- LaScNb2O8 [I-4], neutral V_{Nb} (site 1 of 2), 24-atom supercell: DFT-PBE mean outward shift of the defect site's first shell of neighbours 0.514 Å, largest shift of a host atom 0.887 Å